Computed values

Calculations on a (001) slab of spinel manganese dioxide (film thickness 8.0 Å) with vdW-DF2 (remark: not the ground state) yield a magnetic moment of 0.99 μB per atom.

With DFT-PBEsol, we obtain for rhombohedral BaCuF6 in R-3m a magnetic moment of 0.12 μB per atom.